## RuCoAl intermetallic (F-43m), neutral point defect v_Al, 24-atom simulation cell, with respect to the elemental phases
HSE06 hybrid DFT results
remark: doubtful: it includes the strain energy of another functional's geometry
defect formation energy: 2.58 eV

## Ti2Ru3Al intermetallic (P4/mmm), (101) surface, 8.6-Å-thick slab
PBEsol+DMFT results
calculated VBM–CBM gap: 0.00 eV

## ordered Ga0.5Al0.5As0.75Sb0.25 (P3m1), point defect Si_Al (site 2 of 2), site fraction 1/8
rVV10 results
remark: doubtful: it includes the strain energy of another functional's geometry
substitutional energy: 1.63 eV

## CaAu10Cu2 (P-1), neutral Au vacancy (12-fold site), 26-atom cell, from the pure elements
r²SCAN+D4 results
defect formation energy: 0.93 eV

## Al2Te2S3 (C2/m)
r²SCAN+D3(BJ) results
G_Hill: 12.36 GPa
Young's modulus (Voigt–Reuss–Hill average): 31.16 GPa
Poisson's ratio from the Hill-averaged bulk and shear moduli: 0.260

## Pd2AsSe (P21/c)
MACE-MPA-0 (machine-learned potential) results
remark: without LO-TO splitting
top zone-centre optical mode: 189 1/cm

## BaAuIn2Ge (I4mm), (100) surface, 4.7 Å film
optB88-vdW results
remark: doubtful: it includes the strain energy of another functional's geometry
E_surf: 0.70 J m-2

## Rb3K2CuAsP (R3m)
r2SCAN meta-GGA results
V/N: 31.8 A^3/atom

## Cu2HfSSe2 (C2/m), (001) surface, 13.3-Å-thick slab
r²SCAN+D3(BJ) results
remark: doubtful: it includes the strain energy of another functional's geometry
E_surf: 0.60 J m-2

## ZrMn6AlIn3Sn2 (P-6m2)
PET-OMat-S (machine-learned potential) results
G_Hill: 54.64 GPa
Young's modulus (Voigt–Reuss–Hill average): 134.4 GPa
C11: 163.4 GPa
C12: 52.85 GPa
C13: 30.25 GPa
C33: 193.9 GPa

## MgZr3Pt2PdIn2 (Amm2), (010) surface, 13.1-Å-thick slab
r2SCAN meta-GGA results
E_surf: 1.75 J m-2

## Mo4Cr3 intermetallic (Cmmm), point defect Pb_Mo (14-fold site), site fraction 1/16
r²SCAN+SOC results
remark: doubtful: it includes the strain energy of another functional's geometry
substitutional energy: 2.00 eV

## MgAg2Cu intermetallic, thin (110)-oriented layer, ~11 Å thick, outermost Ag replaced by Au
DFT (PBEsol) results
electronic DOS in a window of about ±0.2 eV centered on the Fermi energy: 0.304 states/eV per atom

## keatite (SiO2), point defect Ga_Si (site 1 of 2), site fraction 1/12
DFT (PBEsol) results
total magnetization of the cell: 1 Bohr magnetons
largest single-site spin moment (m_max): 0.128 Bohr magnetons

## Co5Cu intermetallic (P-6m2), (11-20) surface, 7.4-Å-thick slab
HSE06 hybrid DFT results
remark: doubtful: it includes the strain energy of another functional's geometry
E_surf: 1.50 J m-2

## francium rubidium manganese fluoride FrRbMnF5 (Pmmm), point defect Co_Mn, site fraction 1/4
r2SCAN meta-GGA results
substitutional energy: 2.75 eV